With r2SCAN, we obtain for the (110) surface of U2RuC2 (I4/mmm) a surface energy per unit area of 1.66 J/m^2. Calculations on an Al₂GdPd₅(100) slab (I4/mmm) with r2SCAN yield a surface energy per unit area of 1.60 J/m^2. Calculations on an AlNi₆W(111) slab (P4/mmm) (NM calculation) with r2SCAN yield a surface energy per unit area of 2.57 J/m^2. Calculations on an Ac₅O₁₂Pt₂(001) slab (C2/m) with r2SCAN yield a surface energy per unit area of 0.95 J/m^2. Calculations on a monoclinic Cr₂K₃NaO₈(310) slab (NM calculation) with r2SCAN yield a surface energy per unit area of 0.35 J/m^2. With r2SCAN+rVV10, we obtain for a F₄K₂Pd(001) slab (C2/m) a surface energy per unit area of 0.29 J/m^2. Calculations on a Lu₆O₁₂Te(213̄1) slab (R3̄) with r2SCAN yield a surface energy per unit area of 1.28 J/m^2. With r2SCAN, we obtain for the (131) surface of Ca5MnO6 (C2/m) a surface energy per unit area of 0.76 J/m^2.